DFT results

Q: What does DFT-PBEsol give for Ru_Zn⁰ in Ni6 Ru1 Zn1 in P4/mmm (32 atoms/cell)?
A: The average DOS within approximately ±0.4 eV of the Fermi level is 1.500 states/eV per atom, the spin polarization near the Fermi level is -1.79 %, the total spin moment m_s of the cell is 2.772 μB and the maximum atom-resolved spin moment is 0.260 μB.

Q: What does r2SCAN+D3(BJ)-ATM give for the (101) surface of Cu2 I4 Zn1 in I-42m (5.3 Å slab)?
A: The surface formation energy is 0.20 J/m2.

Q: What does DFT-PBEsol give for a (11-20)-cut slab of Au1 Ni1 Sb1 Sn1 (ca. 10 Å thick, in the ordered crystal's own setting, outermost Sn sites occupied by Ge)?
A: The vacuum work function is 4.66 eV.

Task: estimate the DFT (r2SCAN) result for Si substituting for N (site 7 of 8) in GaAlN2 in P3m1 (12.5% Si).
Answer: unit cell dimension a 3.157 Å, lattice parameter c 21.81 Å, average distance from the impurity site to the 4 nearest atoms 2.422 Å and volume change per atom 7.823 %

Q: What does DFT-PBEsol give for the (0001) surface of Au7 In6 Sb2 in P-3m1 (18.7 Å slab) (remark: doubtful)?
A: The vacuum work function is 4.02 eV.

Task: estimate the LAK result for the (100) surface of ordered In₀.₅Ga₀.₅P₀.₅As₀.₅ in Pmm2 (10.1 Å slab) (remark: doubtful: it includes the strain energy of another functional's geometry).
Answer: surface formation energy 0.66 J/m2

Q: What does hybrid DFT (HSE06) give for Al_Ge (site 2 of 2) in ordered V₃Sn₀.₂₅Ge₀.₇₅ in Pmmm (1 out of 6) (remark: doubtful: the cell isn't fully relaxed)?
A: The ΔE_sub is 0.91 eV.

Q: What does r2SCAN+rVV10 give for Liᵢ⁰ in Cr1 In2 S6 Sc1 in R3 (supercell size: 40 atoms, reference: pure elements)?
A: The ΔE_f is -1.22 eV.